With HISS, we obtain for trigonal Hg3SSe2 (P3m1) a cell volume per atom of 28 Å3/atom.